With HSE06, we obtain for a Sn-for-Al substitution (Sn_Al) in α-Al2O3 (spin magnetic moments of 1 and 0 μB in charge states 0 and -1, respectively) (remark: one charge is never the lowest (negative U)) a mass-weighted displacement ΔQ between the charge states (0/-1) of 2.40 amu^½ Å and a largest displacement of an atom between the charge states (0/-1) of 0.18 Å.